Calculated properties

1. amorphous InGaZnO4 generated with a cooling rate of 270 K/ps, In atom (neighbours O at 2.09, 2.13, 2.17, 2.32 and 2.44 Å; H at 1.79 Å; nearest metal Ga at 2.98 Å; 1.79 Å from the defect) at an O vacancy holding one H (charge 0; as H on metal; the missing O was bonded to 2 In and 1 Ga; nearest metals Ga at 1.9 Å, In at 2.3 Å, Zn at 2.7 Å, In at 2.7 Å and In at 3.6 Å): HSE06 on r²SCAN geometries (remark: a learned potential made the glass; it may ionize in a larger cell; this form is never the stable one in HSE06) l = 0 component of the spin population in the atom's PAW augmentation sphere 0.002 electrons, p component of the local spin magnetization in the PAW sphere 0.003 electrons, n_d↑ − n_d↓ in the atom's PAW sphere 0.002 electrons